Calculated properties

Nb2Ga3 [Cmcm] by r2SCAN meta-GGA → electronic density of states near the Fermi level (within about 0.2 eV) 0.436 states/eV per atom
PtS2 [Pnnm] by HSE06 hybrid DFT → electronic density of states near the Fermi level (within about 0.2 eV) 0.112 states/eV per atom
MgTi4Ag2Zn [R-3m] by HSE06 hybrid DFT → electronic density of states near the Fermi level (within about 0.2 eV) 0.498 states/eV per atom, spin polarization ratio near the Fermi energy -19.74 %, maximum spin magnetic moment on a single atom 1.120 μ_B
BaSrMg2Si2 [P4mm], uniaxially strained by -1.2% along [100] by BEEF-vdW → electronic density of states near the Fermi level (within about 0.2 eV) 0.083 states/eV per atom, strain energy per atom 0.935 meV per atom, σ (uniaxial, tension positive) -0.912 GPa
HfGe2SSe5 [Cm] by rev-vdW-DF2 → electronic density of states near the Fermi level (within about 0.2 eV) 0.361 states/eV per atom
MoRh3Pt4 [I4/mmm] by vdW-DF → electronic density of states near the Fermi level (within about 0.2 eV) 1.291 states/eV per atom
Hf2NbGe2 [P4/mbm] by TPSS → electronic density of states near the Fermi level (within about 0.2 eV) 0.427 states/eV per atom
Co3CuAl2 [P3m1], at 6 gigapascals by DFT-LDA → electronic density of states near the Fermi level (within about 0.2 eV) 0.958 states/eV per atom, spin polarization ratio near the Fermi energy -17.98 %, maximum spin magnetic moment on a single atom 0.973 μ_B
MnP-type IrSi, biaxial ε∥ = +0.5%, (001) plane by r2SCAN meta-GGA → electronic density of states near the Fermi level (within about 0.2 eV) 0.423 states/eV per atom, strain energy per atom 0.783 meV per atom, mean in-plane stress σ∥ (positive = tensile) 1.865 GPa
TiAuAl [P63/mmc] by MS-PBEl → electronic density of states near the Fermi level (within about 0.2 eV) 0.855 states/eV per atom
Nb2CSe2 [R-3m], biaxial ε∥ = -1%, (0001) plane by rev-vdW-DF2 (remark: doubtful: the average over energy may be far from the value at the Fermi level itself, and can even change the other way) → electronic density of states near the Fermi level (within about 0.2 eV) 0.215 states/eV per atom
Sc2TiO [P63/mmc], biaxial ε∥ = +2%, (0001) plane by r2SCAN meta-GGA → electronic density of states near the Fermi level (within about 0.2 eV) 0.805 states/eV per atom, strain energy per atom 10.05 meV per atom, mean in-plane stress σ∥ (positive = tensile) 5.061 GPa
Sr2Pd3ZnGe4 [P-4m2] by HSE06 hybrid DFT → electronic density of states near the Fermi level (within about 0.2 eV) 0.361 states/eV per atom
FeCo2Ni [I4/mmm], on the lattice of FePt2Ni by DFT (PBEsol) → electronic density of states near the Fermi level (within about 0.2 eV) 1.280 states/eV per atom, average electron speed at the Fermi level 2.665 10⁵ m/s, spin polarization ratio near the Fermi energy -74.17 %, maximum spin magnetic moment on a single atom 2.825 μ_B, MAE (positive for easy axis) 0.013 meV per atom, magnetocrystalline anisotropy energy density (positive for an easy axis) 0.156 MJ/m³
Na2NiS2 [Ibam] by rMS-RPBEl (remark: not the ground state) → electronic density of states near the Fermi level (within about 0.2 eV) 0.521 states/eV per atom, spin polarization ratio near the Fermi energy -28.06 %, maximum spin magnetic moment on a single atom 1.210 μ_B
MnCu2Ga [F-43m] by DFT-LDA → electronic density of states near the Fermi level (within about 0.2 eV) 0.501 states/eV per atom, average electron speed at the Fermi level 5.032 10⁵ m/s, spin polarization ratio near the Fermi energy -23.48 %, maximum spin magnetic moment on a single atom 2.822 μ_B, total-energy difference E − E_Fm-3m -4.32 meV per atom
MgMnIrPt [F-43m] by DFT-LDA (remark: not the ground state) → electronic density of states near the Fermi level (within about 0.2 eV) 0.565 states/eV per atom, average electron speed at the Fermi level 1.899 10⁵ m/s, spin polarization ratio near the Fermi energy 86.07 %, maximum spin magnetic moment on a single atom 3.211 μ_B
TiCu3 [Pm-3m], using the TiPd3 cell parameters by HISS → electronic density of states near the Fermi level (within about 0.2 eV) 0.486 states/eV per atom, spin polarization ratio near the Fermi energy 31.01 %, maximum spin magnetic moment on a single atom 1.694 μ_B
Sn2Te3 [R-3m], biaxial ε∥ = +1.5%, (0001) plane by r2SCAN+rVV10 (remark: doubtful: it relaxed to a cell whose proportions differ from the given one's by over 8%) → electronic density of states near the Fermi level (within about 0.2 eV) 0.209 states/eV per atom, strain energy per atom 3.639 meV per atom, mean in-plane stress σ∥ (positive = tensile) 1.123 GPa
LaIr3Ni2 [P6/mmm] by BLYP → electronic density of states near the Fermi level (within about 0.2 eV) 0.882 states/eV per atom
Ni4InSn2Sb [Pmm2] by HSE06 hybrid DFT → electronic density of states near the Fermi level (within about 0.2 eV) 0.370 states/eV per atom
LaAu4Ge3 [P4/mmm] by DFT (PBEsol) → electronic density of states near the Fermi level (within about 0.2 eV) 0.394 states/eV per atom
HfZrTi2V2Ru2 [P-4m2] by DFT (PBEsol) (remark: not the ground state) → electronic density of states near the Fermi level (within about 0.2 eV) 1.202 states/eV per atom, spin polarization ratio near the Fermi energy -33.27 %, isotropic shear modulus μ (Hill approximation) 64.31 GPa, Hill-averaged Young's modulus 168.8 GPa, elastic constant C11 233.2 GPa, elastic constant C12 118.0 GPa
MoRu2 [C2/m], +2% uniaxial strain along [100] by DFT (PBEsol) → electronic density of states near the Fermi level (within about 0.2 eV) 0.837 states/eV per atom, strain energy per atom 7.127 meV per atom, σ (uniaxial, tension positive) 8.058 GPa